Q: What does r2SCAN meta-GGA give for ZnSbF5 [C2/c, No. 15]?
A: The quadrupole coupling size (Sb) is 330 MHz and the highest NQR line (Sb) is 94.1 MHz.

Task: estimate the r2SCAN meta-GGA result for Sc2CoAgC [P4/mmm].
Answer: quadrupole coupling size (Co) 78.7 MHz, highest NQR line (Co) 16.9 MHz, field gradient Vzz (Ag) -2.40 ×10²¹ V/m², field gradient's asymmetry (Ag) 0.00, field gradient Vzz (C) -2.21 ×10²¹ V/m² and field gradient's asymmetry (C) 0.00

Q: What does r2SCAN meta-GGA give for Ca2Cu5Ga4 [Fmmm]?
A: The quadrupole coupling size (Ga) is 35.3 MHz and the highest NQR line (Ga) is 18.0 MHz.

Q: What does r2SCAN+rVV10 give for C15H12BF4N3O [P-1, No. 2]?
A: The quadrupole coupling size (O) is 7.97 MHz and the highest NQR line (O) is 2.23 MHz.

Task: estimate the r2SCAN meta-GGA result for ZnInPS [R3m].
Answer: quadrupole coupling size (In) 217 MHz, highest NQR line (In) 36.2 MHz, field gradient Vzz (P) -0.80 ×10²¹ V/m², field gradient's asymmetry (P) 0.00, field gradient Vzz (S) 0.65 ×10²¹ V/m² and field gradient's asymmetry (S) 0.00

Q: What does r2SCAN meta-GGA give for AlZn2Ag5Ca2 [P4/mbm, No. 127]?
A: The quadrupole coupling size (Zn) is 4.94 MHz, the highest NQR line (Zn) is 1.35 MHz, the field gradient Vzz (Al) is 0.29 ×10²¹ V/m², the field gradient's asymmetry (Al) is 0.00, the quadrupole coupling size (Al) is 1.04 MHz and the highest NQR line (Al) is 0.313 MHz.

Task: estimate the r2SCAN+rVV10 result for Na2Tl3GaI6 [C2/m].
Answer: quadrupole coupling size (Ga) 1.86 MHz and highest NQR line (Ga) 0.932 MHz

Task: estimate the r2SCAN meta-GGA result for MnP-type molybdenum monoarsenide.
Answer: quadrupole coupling size (As) 51.2 MHz and highest NQR line (As) 26.2 MHz